DFT results

Crystal; Case; Functional; Remark; Log10 of the uptake rate on Ru(0001) over that on SiOCH (150 °C); Log10 of the uptake rate on Ru(0001) over that on SiOCH (250 °C); Log10 of the uptake rate on Ru(0001) over that on SiOCH (350 °C)
bare Ru(0001) surface versus a methylated amorphous SiO2 surface used to model SiOCH, with 2.8 Si-CH3 and 1.4 OH per nm²; "initial uptake of RuO4 after the inhibitor 1,2,4-triazole (100 Pa; a full layer wherever it stays), p_precursor = 10 Pa"; transition-state theory on r²SCAN+rVV10 (no better than guessing on published processes); "this method missed its lab check on sticking probabilities; first steps on ideal surfaces, not a film's selectivity; one patch of a glass that a learned potential made; the slab may have a lower form; this approach missed its lab check on selectivity; uptake on Ru(0001) may be too high; uptake on SiOCH may be too low"; 13.2; 11.5; 10.2